DFT results

* Ru (P63/mmc), free-standing 1.71 nm thick (0001) film, 8 atomic layers, with 7.9 H atoms/nm² adsorbed in an ordered layer on the top face: RPBE on rescaled r²SCAN geometries (remark: this method missed its lab check on elements' work functions) work function Φ averaged over both faces 4.86 eV
* Si(100)-(2×1):H with one H per dimer atom, reaction Si-H* + HfCp(OMe)3 → Si-Hf(C5H5)(OMe)2* + MeOH (HfCp(OMe)3 = (cyclopentadienyl)trimethoxohafnium), 1.18 nm² cell, gas at 10 Pa: transition-state theory on ωB97M-V//r²SCAN+rVV10 (remark: r2SCAN+rVV10 missed its lab check on sticking probabilities; with estimated vibrations) log10 of the forward rate constant from the adsorbed state (s⁻¹) at 250 °C -0.9
* bare cubic TaN(100), distorted, surface Ta atom (bonded to H and 5 N; 0.6 Å below the adsorbate-free surface's top heavy atom; one of 2 alike) beside intact adsorbed SiH4, coverage 0.65 per nm²: r²SCAN ΔSCF on r²SCAN+rVV10 geometries (remark: its lab check passed, but had no case like this; the thin slab distorts; the surface is metastable, as it has a lower form; the slab is probably too thin, so it may be 0.4 eV off; at best metastable, as a reacted form is lower) Ta 4f7/2 core-level shift with respect to the substrate line -0.22 eV, ΔBE_initial(Ta 4f7/2) vs. substrate peak -0.34 eV, final-state (screening) contribution to the Ta 4f7/2 binding energy shift from the substrate line 0.12 eV
* clean (110) surface of tungsten, (cyclopentadienyl)tris(dimethylamido)hafnium adsorbed on a full inhibitor layer of methanethiol (bound by MeSH → CH3S* + ½ H2; 8.1 per nm²), less one molecule per cell,, 1.48 nm² cell: r²SCAN+rVV10 (remark: the reference layer relaxed to a lower form) closest approach of the molecule's H to any inhibitor S atom 2.82 Å, height of the precursor Hf atom above the topmost heavy atom of the undisturbed layer 4.1 Å, Bader charge of the adsorbate -0.01 e
* a-InGaZnO (In:Ga:Zn = 1:1:4) with one O atom replaced by F, at an O site originally bonded to Ga at 1.85 Å, Ga at 1.85 Å, Zn at 1.92 Å: r²SCAN (remark: a learned potential made the glass; not checked against measurements; one site in one model; the ion has left its site, so it's more like an interstitial near a neutral vacancy; includes a lasting rearrangement of the glass) transition level ε(+/-) measured down from the CBM -0.74 eV
* the gas-phase dissociation Ta(O)H(OiPr)2⁺ (rearranged) → TaH(OiPr)2 + O⁺: ωB97M-V//ωB97X-D3(BJ) (remark: not checked against measurements; a ground state's spin is unsure) 0 K dissociation energy 14.92 eV
* Al (Fm-3m), cleavage through a sheet of interstitial H in the (111) plane, 29.04 H per nm² or 2 per primitive cell of the plane, neutral cell, cut between atomic planes 2.30 Å apart: r²SCAN (remark: the guests by themselves already part the crystal) rigid decohesion energy at an opening of 0.25 Å 0.149 J/m2, rigid decohesion energy at an opening of 0.45 Å 0.363 J/m2, rigid decohesion energy at an opening of 0.65 Å 0.578 J/m2, rigid decohesion energy at an opening of 0.9 Å 0.808 J/m2, rigid decohesion energy at an opening of 1.4 Å 1.127 J/m2, rigid decohesion energy at an opening of 2.2 Å 1.384 J/m2
* glassy In₂O₃, O atom (bonded to 3 In; 3.18 Å from the defect) at an O vacancy holding one H (charge +1; as H on metal; the missing O was bonded to 4 In; nearest metals In at 1.9 Å, In at 2.2 Å, In at 2.3 Å, In at 2.5 Å and In at 3.7 Å): r²SCAN (remark: such values missed their lab check; a learned potential made the glass) ¹⁷O C_Q 4.98 MHz, ηQ 0.12
* α-cristobalite SiO₂(101) with 4.9 Q³ silanols/nm², C atom (in C7H9Ru; bonded to 3 C and Ru) of the adsorbed product of the step O-H* + Ru(EtCp)(dmpd) → O-Ru(EtCp)* + Hdmpd (dmpd = 2,4-dimethylpentadienyl), coverage 0.61 per nm²: r²SCAN ΔSCF on r²SCAN+rVV10 geometries (remark: its lab check passed, but had no case like this; the product may have lower forms) BE(C 1s) relative to E_vac of the surface prior to adsorption (single-line experimental calibration) 290.61 eV
* dissociative electron attachment to gas-phase TeO₂F yielding TeO₂⁻ + F: PBE0-D3(BJ)//ωB97X-D3(BJ) (remark: not checked against measurements) Eth (thermochemical, 0 K) 0.24 eV
* Br2 adsorbed on hydroxylated α-Al2O3(0001), with 15.3 bridging OH per nm², coverage 0.73 per nm², intact: rev-vdW-DF2//r²SCAN+rVV10 (remark: not checked against measurements) electronic adsorption energy ΔE_ads, exothermic negative -0.75 eV
* TS3 for Sn–O cleavage by H₃PO₄ in the SnO₂ cluster model Sn(OH)₃-OSn(OH)₃ in aqueous solution, 3 further explicit waters, etchant at 1 mol/L, a path on which the metal first binds the new group; at this point: Sn-O breaks: B3LYP-D4/C-PCM Sn-O bond distance (bond to the leaving group) 3.356 Å, imaginary frequency magnitude 76 cm⁻¹
* Cl at an interstitial site in amorphous In-Ga-Zn oxide (In:Ga:Zn = 10:1:1 at. ratio), at a site where it rests at charge -1 as a chloride ion, with Cl bonded to In at 2.65 Å, In at 2.69 Å, In at 2.99 Å, In at 3.00 Å, Fermi level at the conduction band minimum, against ½Cl2: HSE06 (remark: a learned potential made the glass; not checked against measurements; one site in one model) formation energy of the defect in the -1 charge state -0.56 eV
* gas-phase reaction cyclo[C(CCH2)CHCHCHCH] → cyclo[C(CCH)CHCHCHCH] + H: r²SCAN-D4//PBE0-D3(BJ) 298 K enthalpy of reaction 335.8 kJ mol⁻¹
* Be/Hf co-substituted wurtzite GaN with cation-site fractions of 25% Be and 25% Hf, stress-free, one quasi-random Ga24Be12Hf12N48 cell: HSE06 (remark: not checked against measurements) c-axis longitudinal speed of sound under open-circuit conditions 6.23 km s⁻¹
* gas-phase electron-impact dissociative ionization ZrF₄(C₂H₄) + e⁻ → C₂H₄⁺ + ZrF₄ + 2e⁻: B2GP-PLYP-D3(BJ)//ωB97X-D3(BJ) (remark: not checked against measurements) Eth (thermochemical, 0 K) 10.63 eV
* pristine copper (111) substrate, F atom (bonded to 3 Cu of the surface) of reacted GeF4 (split into F3Ge (on Cu) and F (on Cu)), coverage 1.14 per nm²: r²SCAN ΔSCF on r²SCAN+rVV10 geometries (remark: not checked against measurements; other products may be lower) F 1s binding energy plus the adsorbate-free surface's work function minus the 1s binding energy of F bonded to Ge in gaseous GeF₄ -5.93 eV, initial-state contribution to the F 1s core-level shift relative to F bonded to Ge in gas-phase GeF₄, with the work function of the adsorbate-free surface added -1.79 eV, final-state term of ΔBE(F 1s) vs. F bonded to Ge in gas-phase GeF₄, after adding the work function Φ of the adsorbate-free surface -4.14 eV
* H transfer from adsorbed SiH₄ to the surface, leaving adsorbed SiH₃, on Si-terminated C54-TiSi₂(111) already bearing 3.7 N(CH₃)₂ per square nanometer, 1.36 nm² cell: rev-vdW-DF2 (remark: this method missed its lab check on clean surfaces' barriers; the barrier may be far too high, as the top wasn't joined to the reactant; no saddle, as the path falls straight to the products) height of the proposed path's energy maximum above the individually adsorbed products 0.82 eV, highest energy on the proposed pathway, relative to the vapor-phase reactant 0.25 eV
* single Ir adatom on 1.5% biaxially tensile-strained Co(0001): RPBE (remark: not checked against measurements) hopping diffusion barrier E_hop along the lowest-barrier direction 0.152 eV
* 5-layer stack of MoS2 in AbA BcB CbC BaB AbA stacking, sites lettered from the bottom, anions in capitals: r²SCAN+rVV10 (remark: not checked against measurements) energy of the valence band top at the Gamma point measured from the vacuum level above -5.560 eV, fraction of the VBM state localized on layer 1 from the bottom 2 %, fraction of the VBM state localized on layer 2 from the bottom 15 %, fraction of the VBM state localized on layer 3 from the bottom 35 %, fraction of the VBM state localized on layer 4 from the bottom 38 %, fraction of the VBM state localized on layer 5 from the bottom 10 %
* amorphous In-Ga-Zn oxide (In:Ga:Zn = 1:2:1), O atom (bonded to 1 In, 2 Ga and 1 Zn; 2.79 Å from the defect) at an O vacancy holding two H (charge +2; as one H on metal and a hydroxyl; the missing O was bonded to 1 In, 2 Ga and 1 Zn; nearest metals Zn at 1.8 Å, In at 2.0 Å, Ga at 2.4 Å, Ga at 2.8 Å and Ga at 3.2 Å): LAK on r²SCAN geometries (remark: such values missed their lab check; a learned potential made the glass; includes a lasting rearrangement of the glass; the sign means little, as η is near 1) ¹⁷O C_Q -2.57 MHz
* amorphous TiO2, reaction Ti-O + H2 → Ti-H + H-O of one molecule with one Ti-O bond, at one 1.92 Å bond picked as typical, with the attacked Ti bonded to 6 O, and the leaving O to 3 Ti at angles of 102° and 160° to the bond, in the product: r²SCAN+rVV10 (remark: a learned potential made the glass; other bonds change too; reducing the cations instead may be far more favourable; the attacked bond doesn't fully break) net charge on the attacked Ti by Bader partitioning 2.25 e, partial charge (Bader) on the leaving O -1.30 e, net atomic charge of the molecule's attacking H from Bader analysis -0.33 e, atoms-in-molecules (AIM) net charge of the transferred hydrogen 0.64 e
* gas-phase reaction As(vinyl)3 → As(vinyl)2 + vinyl: ωB97M(2)//PBE0-D3(BJ) (remark: not checked against measurements) DH_298 (bond dissociation enthalpy) 290.2 kJ mol⁻¹
* H atom loss from gas-phase RuHF₃⁻ to give RuF₃⁻: ωB97M-V//ωB97X-D3(BJ) (remark: not checked against measurements) 0 K dissociation energy 2.48 eV
* surface reaction CHNH₂* → CNH₂* + H* on the Si-terminated IrSi(011) surface (axes b < a < c): harmonic transition-state theory on rev-vdW-DF2 (remark: this method missed its lab check on barriers) log10 of the rate constant of the forward reaction in s⁻¹ at 200 °C 2.6, log10 of the rate constant of the forward reaction in s⁻¹ at 300 °C 4.6, log10 of the rate constant of the forward reaction in s⁻¹ at 400 °C 6.0, log10(k_rev/s⁻¹) at 300 °C, per site at unit coverages 4.5
* germanium interstitial in hydrogenated silicon nitride glass (SiN:H), 20 at.% hydrogen, charge 0, mean over cells' lowest sites: r²SCAN (remark: not checked against measurements; the glass is a bond-switching model; the guest binds to a flaw of the glass in some cells) solution energy with bulk germanium as the reference state 1.41 eV, solution energy relative to a free Ge atom -2.47 eV
* missing O atom with H added, near the boundary of amorphous HfO₂ on amorphous InGa₃Zn₂O₈, 1.4 Å into the amorphous InGa3Zn2O8 from interface 1: HSE06 (remark: one site in one model; a metastable level; the glass itself may hold the carrier; the passivant doesn't stay bonded at the defect; includes a wider rearrangement of the stack; this method missed its lab check) (+2/+1) charge transition level above the VBM of amorphous InGa₃Zn₂O₈ 2.25 eV
* initially bare NiAl(110), after adsorbing 8.7 I per nm², removal of one surface atom as Ni(g), 0.92 nm² cell: rev-vdW-DF2//r²SCAN+rVV10 (remark: not checked against measurements; a rebuilt layer, which a real surface needn't reach; an upper bound) energy of removal at the most favourable site found, using surface ligands where any are needed 5.42 eV
* tetragonal (P42/nmc) HfO2 with In on 6.25% of the cation sites and Ta on 6.25% of the cation sites, stress-free, one quasi-random Hf28In2Ta2O64 cell: LDA (remark: not checked against measurements; the tetragonal cell is distorted, and is tetragonal only on average) mean electronic dielectric constant 5.23
* pristine (110) facet of Mo, ordered monolayer of the phosphonic acid C12H27O3P (R-PO(OH)2 → RPO3* + H2, R = dodecyl), 3.58 molecules per nm², 1 per cell: optB88-vdW on rev-vdW-DF2 geometries (remark: not checked against measurements) average reaction energy per adsorbate (uncoated surface and gas as reference, negative = favourable) -4.77 eV
* amorphous SiOCN network in which 11% of the atoms are hydrogen (simulation cell Si₄₀O₄₀N₁₈C₁₀H₁₄), reaction Si-O + NH3 → Si-NH2 + H-O of one molecule with one Si-O bond, at one 1.63 Å bond picked as typical, with the attacked Si bonded to 1 O, 2 N and 1 C, and the leaving O to 2 Si at an angle of 114° to the bond, at the transition state: r²SCAN+rVV10 (remark: the glass is a bond-switching model) net charge on the attacked Si by Bader partitioning 3.00 e, partial charge (Bader) on the leaving O -1.51 e, q_Bader(N of the molecule) -1.53 e, atoms-in-molecules (AIM) net charge of the transferred hydrogen 0.60 e
* the gas-phase dissociative electron attachment e⁻ + NbCl5 → NbCl4⁻ + Cl: CCSD(T)//ωB97X-D3(BJ) (remark: not checked against measurements; a large triples correction) Eth (thermochemical, 0 K) 0.30 eV